DFT results

[HSE06] zincite (zinc(II) oxide), point defect Os_Zn, most stable configuration of each charge state (remark: the spin is unsure; a charge isn't stable at this strain; not checked against measurements): ε(+2/+1) − E_VBM at ΔV/V = +1.5% (hydrostatic) = 2.490 eV